DFT results

Formula  Symmetry  Functional  Result
ZnGeTeO6  P312, trigonal  DFT-PBEsol  calculated Eg 1.80 eV
Fe2BiNbO6  R3, rhombohedral  rVV10  magnetic moment per atom 0.80 μB per atom